With HSE06 on r²SCAN geometries, we obtain for an Ag atom dissolved interstitially in amorphous In2O3 (+2 charge state, average over supercells) (remark: not checked against measurements; a learned potential made the glass; charge or spin leaves the guest in some cells) a barrier to migrate 10 Å from its lowest site of 2.51 eV.